Computed values

Task: estimate the PBEsol result for HfTi4W5 [P4/mmm].
Answer: density of states within about 0.2 eV of the Fermi energy 1.505 states/eV per atom, Hill shear modulus 42.59 GPa, Young's modulus (Voigt–Reuss–Hill average) 119.2 GPa, elastic modulus C11 242.2 GPa, elastic modulus C12 163.5 GPa and elastic modulus C13 181.6 GPa

Q: What does PBEsol give for Ru5Al2In intermetallic [Cmmm] (lattice parameters set to Ni5Al2In values)?
A: The density of states within about 0.2 eV of the Fermi energy is 1.015 states/eV per atom.

Task: estimate the r²SCAN result for ZrV2C [Cmcm] (-1.2% biaxial strain in the (010) plane).
Answer: density of states within about 0.2 eV of the Fermi energy 0.681 states/eV per atom, total energy per atom referenced to zero strain 4.927 meV per atom and avg. in-plane stress (+ = tension) -5.167 GPa

Task: estimate the TM result for ZrNiCuSi2 [I-4m2].
Answer: density of states within about 0.2 eV of the Fermi energy 0.272 states/eV per atom

Task: estimate the r2SCAN-L result for YbScRh2Te2 [P-4m2] (+1% biaxial strain in the (001) plane).
Answer: density of states within about 0.2 eV of the Fermi energy 0.588 states/eV per atom, total energy per atom referenced to zero strain 2.023 meV per atom and avg. in-plane stress (+ = tension) 1.617 GPa

Q: What does LDA give for In3Ba2SrAsSb2 [Amm2]?
A: The density of states within about 0.2 eV of the Fermi energy is 0.439 states/eV per atom.

Task: estimate the optB88-vdW result for Hg3SnSeTe3 [R3m].
Answer: density of states within about 0.2 eV of the Fermi energy 0.424 states/eV per atom

Q: What does HSE06 give for Ta2Sn intermetallic [I4/mmm]?
A: The density of states within about 0.2 eV of the Fermi energy is 0.319 states/eV per atom, the average electron speed at the Fermi level is 6.393 10⁵ m/s, the Hill shear modulus is 96.59 GPa, the Young's modulus (Voigt–Reuss–Hill average) is 246.0 GPa, the elastic modulus C11 is 272.1 GPa and the elastic modulus C12 is 146.2 GPa.